DFT results

crystal & system & theory & intrinsic atomic orbital charge on Hf [e] & mean intrinsic atomic orbital charge per F ligand [e] & mean intrinsic atomic orbital charge per water ligand [e] & intrinsic atomic orbital charge on the most positive H [e] \\
\hline
water-solvated [HfF$_{4}$(H$_{2}$O)$_{2}$] complex & singlet state, octahedral geometry & ωB97M-V/SMD//B3LYP-D4 with no outer waters & 1.92 & -0.58 & 0.20 & 0.449 \\